First-principles data

Within PBE, CuAl2-type Zr$_2$Fe(101) surface (10.4 Å thick film) (remark: doubtful: it includes the strain energy of another functional's geometry) is found to have a surface energy of 1.8 J m⁻².

GeC in R$\bar{3}$m, rhombohedral was studied in PBE, where its computed E$_g$ (direct) equals 1.576 eV.

Within MACE-MPA-0 (machine-learned potential), TaSiC2 in R3m (remark: without LO-TO splitting) is found to have a maximum zone-center phonon frequency (no LO-TO splitting) of 645 1/cm.

Within PBE, ordered Mg$_{0.5}$Zn$_{0.5}$O(010) surface in C2/m, monoclinic (4.5 Å thick film) (remark: doubtful: the gap is so narrow that the bands may be crossed or inverted) is found to have a computed band gap E$_g$ of 0.1 eV. Measurements on Mg0.5Zn0.5O (alloy) find a band gap of 4.5 eV (film).

TaAg$_3$ in I4/mmm, tetragonal was studied in PBE, where its computed band gap E$_g$ equals 0.0 eV.

A sheet of AlBN$_2$ was studied in PBEsol, where its lattice parameter a equals 2.849 angstrom, its average nearest-neighbor distance ⟨d$_{NN}$⟩ equals 1.535 angstrom, its vertical height h between the lowest and highest atoms equals 0.000 angstrom, its mean bond length at the B site for 3-fold coordination equals 1.507 angstrom and its mean bond length at the Al site for 3-fold coordination equals 1.760 angstrom.

Within PBEsol, the (11-20) surface of ThAl2 in P6/mmm (11.0 Å film) is found to have a DOS within ~0.2 eV of E$_F$ of 0.633 states/eV per atom.

Fe$_2$Ni in I4/mmm, tetragonal was studied in HSE06, where its maximum local spin moment equals 3.151 μ_B.

Within PBE, ordered ScGa$_{0.5}$Al$_{0.5}$O$_3$ in R3, rhombohedral is found to have a ρ$_{calc}$ of 4.455 g/cc, an average nearest-neighbor distance ⟨d$_{NN}$⟩ of 1.954 angstrom, a lattice parameter a of 5.165 angstrom, a lattice constant c of 13.68 angstrom, a mean bond length at the Ga site for 6-fold coordination of 2.045 angstrom and a mean bond length at the Sc site for 6-fold coordination of 2.131 angstrom.

Within HSE06, a sheet of CrOCl in Pmmn, orthorhombic (1-layer) is found to have a computed band gap E$_g$ of 3.4 eV. Experiment gives bulk CrOCl (Pmmn) a band gap of 3.2 eV.

Within PET-OMAD-S+D3(BJ) (machine-learned potential), a sheet of BiSbTe$_3$ in R3m, rhombohedral (thickness of 2 layers) is found to have an energy of cleavage of 0.8 J m⁻².

Within PBEsol, ordered Zr$_{0.5}$Ti$_{0.5}$N(110) surface in P4/mmm, tetragonal (6.6 Å thick film) is found to have an E$_{vac}$ − E$_F$ of 2.5 eV.